compound	symmetry	theory	formation energy [eV/atom]
tetragonal CsRaBiTeO₆	P4/nmm	r2SCAN	-1.8